bare Ta(110), C atom (in CH3In; bonded to 3 H and In) of reacted InMe3 (split into CH3In (on Ta) and 2 × CH3 (on Ta)), coverage 0.81 per nm² | RPBE ΔSCF on r2SCAN+rVV10 geometries (remark: not checked against measurements; other products may be lower; a charge-transfer final state, so the main line may lie higher) | core-level C 1s binding-energy shift (relative to C bonded to 3 H and In in gaseous InMe3, after adding the adsorbate-free surface's work function) -0.93 eV
the reaction SiH3CH3* → CH3* + SiH3* on Ru/Si-terminated CsCl-type RuSi(110) precovered with 13.4 O per nm², 0.97 nm² cell | harmonic transition-state theory on optB88-vdW//rev-vdW-DF2 (remark: the same calculation in rev-vdW-DF2 missed its lab check on clean surfaces' barriers; the surface itself rearranges; the layer rearranges into a lower form than its reference; it may split as it lands; the layer has a lower arrangement that the search missed; counts from the reactant's rearranged layer; the top may be too high, as its layer is in a higher form than the reactant's; may include a further rebuilding of the surface) | log10 of the forward rate constant in s⁻¹ (200 °C) -30.8 | log10 of the forward rate constant in s⁻¹ (300 °C) -23.6 | log10 of the forward rate constant in s⁻¹ (400 °C) -18.5
the aqueous oxidation of the Ge-Si bond of GeH3-SiH3 (a cluster model of SiGe) by H2O2 with NH3, 3 further explicit waters, etchant at 1 mol/L, its parts already together, multistep oxidation | ωB97M-V/SMD//B3LYP-D4 (remark: this method missed its lab check; ωB97M-V's barriers for Ge and SiGe are far above those from measured etch rates) | Gibbs energy barrier at 25 °C (largest rise from the reactants or any minimum reached first) 82.6 kJ/mol | log10 of the Eyring rate per bond in s⁻¹ (25 °C, 1 mol/L of preassociated etchant) -1.7
a 3-atom Pd cluster on monolayer 1T-PtSe2, lowest form found, unreacted with the surface | GGA-PBEsol (remark: the same calculation in r2SCAN+rVV10 missed its lab check; a much lower form may have been missed; rests on an intact structure that is metastable against reacting with the surface; the heaped form may be barely stable, or a saddle) | binding energy per atom against isolated adatoms (positive if bound) 0.24 eV | energy to detach one atom as an isolated adatom 0.53 eV | energy per atom relative to the bulk metal 1.36 eV | binding energy per atom against free atoms (positive if bound) 3.08 eV
reaction 5 Al(CH3CH(CH2)CH3)3(g) + TiI4(g) → TiAl(s) + 4 Al(CH3CH(CH2)CH3)2I(g) + 7 CH3C(CH2)CH3(g) + 7/2 H2(g) | optB88-vdW//rev-vdW-DF2 (remark: this method missed its lab check, putting depositions too far uphill) | electronic reaction energy 4.44 eV | reaction free energy with each gas at 1 bar (200 °C) -2.73 eV | reaction free energy with each gas at 1 bar (300 °C) -4.02 eV | reaction free energy with each gas at 1 bar (400 °C) -5.31 eV
a-InGaZnO (In:Ga:Zn = 10:1:1), O atom (of those within 4 Å) whose 1s level changes most at an O vacancy (charge +2) | r2SCAN with a full core hole (remark: such values missed their lab check; a learned potential made the glass; some sites aren't minima in HSE06; some sites include a lasting rearrangement of the glass) | onset of the O K-edge absorption (where the cross-section reaches 0.25 Mb, with 1 eV broadening, calibrated to ZnO's measured peak, mean over the 8 sites where it's bonded to 3 In and 1 Zn) 531.24 eV | onset of the O K-edge absorption (where the cross-section reaches 0.25 Mb, with 1 eV broadening, calibrated to ZnO's measured peak, mean over the 10 sites where it's bonded to 4 In) 531.34 eV | centroid of the O K-edge absorption (over 528 to 548 eV, with 1 eV broadening, calibrated to ZnO's measured peak, mean over 33 sites) 538.23 eV | centroid of the O K-edge absorption (over 528 to 548 eV, with 1 eV broadening, calibrated to ZnO's measured peak, lowest of 33 sites) 537.67 eV | centroid of the O K-edge absorption (over 528 to 548 eV, with 1 eV broadening, calibrated to ZnO's measured peak, highest of 33 sites) 538.74 eV | scatter (1σ) of the centroid of the O K-edge absorption (over 33 sites) 0.25 eV
layered hexagonal phase of GaN containing zinc at 8.33% and hafnium at 8.33% of the cation sites, constrained to stay flat, epitaxial constraint: wurtzite-phase (0001), biaxial strain 0%, single quasirandom configuration, Ga40Zn4Hf4N48 | r2SCAN+rVV10 (remark: not checked against measurements) | lattice constant a 3.220 Å | lattice constant c 5.006 Å
cubic ruthenium aluminide [Pm-3m], O adatom on the (110) surface, O at the step of the unreconstructed (5 4 -1) vicinal (step line [1-11], 10.9 Å terraces, 10.3 Å of step per O), neighbours 1 edge Al and 1 edge Ru | GGA-PBEsol | height above the unrelaxed step edge 1.01 Å | offset from the unrelaxed step edge towards the lower terrace 0.49 Å | shortest O-Al distance 1.78 Å
the aqueous reaction Si(OH)2(CH3)2 + H2O → CH4 + Si(OH)3(CH3), undissociated molecules at 1 mol/L in pure water, no explicit solvent | LC-ωPBE-D3(BJ)/SMD//B3LYP-D4 (remark: checked against only a few measurements) | Gibbs energy of reaction at 25 °C -100.0 kJ/mol
t-HfO2:La (P42/nmc) with 6.25% La on the cation sublattice and 1.56% charge-compensating V_O on the O sublattice, Hf30La2O63 SQS supercell, one configuration, matched to the polar phase's (111) plane at +3% biaxial strain, own lowest-energy orientation | r2SCAN+rVV10 (remark: the tetragonal cell is distorted, and is tetragonal only on average) | volume per cation site 34.59 Å³ | mean in-plane stress (positive if tensile) 2.6 GPa
monoclinic IGZO [P2/m], complex of a hafnium substitutional on indium and an oxygen interstitial (Hf_In–O_i), ordered-cation cell, In site, coordination number 6 (O), d_avg = 2.19 Å, M = 1 μB (q = +2), M = 0 μB (q = +1) | HSE06 + one-dimensional multiphonon theory (remark: other routes probably dominate; such values missed their lab check badly, and real capture can be far faster) | direct multiphonon capture cross-section at 300 K (electron capture at charge +2) 5.9e-20 cm² | direct multiphonon capture cross-section at 150 K (electron capture at charge +2) 1.9e-20 cm² | direct multiphonon capture cross-section at 450 K (electron capture at charge +2) 1.2e-19 cm² | direct multiphonon capture coefficient at 300 K (electron capture at charge +2) 1.4e-12 cm³/s | activation energy of the capture cross-section near 300 K (electron capture at charge +2) 0.05 eV
clausthalite (lead selenide), sulfur substitutional on selenium (SSe) | r2SCAN+rVV10 with HSE06 band edges (remark: this method missed its lab check) | only stable charge 0.00 e
reaction Al(dmap)I* → Al(dmap)* + I* on Al-terminated Ni2Al3(10-11), dmap: 1-dimethylamino-2-propoxide | harmonic transition-state theory on optB88-vdW//rev-vdW-DF2 (remark: the same calculation in rev-vdW-DF2 missed its lab check on barriers) | log10 of the forward rate constant in s⁻¹ (200 °C) 9.8 | log10 of the forward rate constant in s⁻¹ (300 °C) 10.3 | log10 of the forward rate constant in s⁻¹ (400 °C) 10.7 | log10 of the backward rate constant in s⁻¹ (300 °C, per site at unit coverages) 9.6
NiSi2 [Fm-3m], Co on Ni's site, rich limits set by the pure elements or spontaneous vacancies, ignoring other compounds | RPBE on r2SCAN geometries (remark: not checked against measurements) | solution energy (Ni-rich, Co from bulk Co) -0.57 eV | solution energy (Si-rich, Co from bulk Co) -1.51 eV
reaction NbCl5* → NbCl4* + Cl* on Si-terminated NbSi2(10-12) precovered with 3.3 N(CH3)2 per nm², simulation cell of 1.53 nm² in the surface plane | rev-vdW-DF2 (remark: this method missed its lab check on clean surfaces' barriers; the layer rearranges into a higher form than its reference, and a lower one may exist; the saddle has no imaginary mode on a rigid slab; the surface itself rearranges; the search may have missed a lower arrangement of the layer) | activation barrier from the adsorbed reactant 0.18 eV
non-crystalline Ga-Zn oxide of metal composition Ga:Zn = 1:1, O atom (bonded to 1 Ga and 2 Zn; 2.19 Å from the defect) at interstitial H (charge -1; as a hydroxyl; nearest metals Zn at 2.4 Å, Zn at 2.4 Å, Zn at 2.6 Å, Zn at 2.7 Å and Zn at 3.2 Å) | LAK on r2SCAN geometries (remark: such values missed their lab check; a learned potential made the glass; metals trap two of the electrons; includes a lasting rearrangement of the glass) | quadrupole coupling C_Q of ¹⁷O 4.29 MHz